{"compound": "tetragonal FePtCu2", "space_group": "I-4m2, No. 119", "method": "SevenNet-0 (machine-learned potential)", "formation energy from the elements [eV atom⁻¹]": -0.06}
{"compound": "tetragonal Ta3Ru2Al", "space_group": "P4/mmm, No. 123", "method": "DFT (LDA)", "remark": "doubtful: it includes the strain energy of another functional's geometry", "formation energy from the elements [eV atom⁻¹]": -0.21}
{"compound": "monoclinic Cu3AgSb4", "space_group": "Cm, No. 8", "method": "DFT-r2SCAN", "remark": "doubtful: it includes the strain energy of another functional's geometry", "formation energy from the elements [eV atom⁻¹]": 0.19}
{"compound": "CaZnO2", "space_group": "Pnma", "method": "DFT-PBEsol", "formation energy from the elements [eV atom⁻¹]": -2.23}
{"compound": "SrFeN2", "space_group": "Cmce", "method": "PET-OMat-S (machine-learned potential)", "formation energy from the elements [eV atom⁻¹]": -0.55}
{"compound": "tetragonal VRhNiZn", "space_group": "P4mm, No. 99", "method": "DFT-HSE06", "remark": "doubtful: it includes the strain energy of another functional's geometry", "formation energy from the elements [eV atom⁻¹]": -0.31}
{"compound": "monoclinic Y2TeSe2", "space_group": "C2/m, No. 12", "method": "DFT-PBEsol", "formation energy from the elements [eV atom⁻¹]": -1.74}
{"compound": "tetragonal NbNi4P2", "space_group": "P42/mnm, No. 136", "method": "DFT-PBEsol", "formation energy from the elements [eV atom⁻¹]": -0.73}
{"compound": "monoclinic ordered In0.25Ga0.25Al0.5P0.5As0.5", "space_group": "Cm, No. 8", "method": "DFT-r2SCAN", "formation energy from the elements [eV atom⁻¹]": -0.52}
{"compound": "rhombohedral CoPd", "space_group": "R-3m, No. 166", "method": "MACE-MPA-0 (machine-learned potential)", "formation energy from the elements [eV atom⁻¹]": 0.05}
{"compound": "trigonal Hf3Nb2Mo3C4", "space_group": "P3m1, No. 156", "method": "SG4", "formation energy from the elements [eV atom⁻¹]": -0.25}
{"compound": "monoclinic IrPS3Se", "space_group": "C2/m, No. 12", "method": "r2SCAN+D3(BJ)-ATM+SOC", "remark": "doubtful: it includes the strain energy of another functional's geometry", "formation energy from the elements [eV atom⁻¹]": -0.42}
{"compound": "tetragonal Ti2TaZn", "space_group": "P4/mmm, No. 123", "method": "BEEF-vdW", "remark": "doubtful: it includes the strain energy of another functional's geometry", "formation energy from the elements [eV atom⁻¹]": -0.05}
{"compound": "In3GaAl2As2P4", "space_group": "Cm", "method": "PET-OMAD-S (machine-learned potential)", "formation energy from the elements [eV atom⁻¹]": -0.33}
{"compound": "monoclinic NbMo2Pt2Si6", "space_group": "Cm, No. 8", "method": "DFT-HSE06", "formation energy from the elements [eV atom⁻¹]": -0.40}
{"compound": "FeCo8Ni3", "space_group": "P-31m", "method": "DFT-HSE06", "remark": "doubtful: it includes the strain energy of another functional's geometry", "formation energy from the elements [eV atom⁻¹]": -0.09}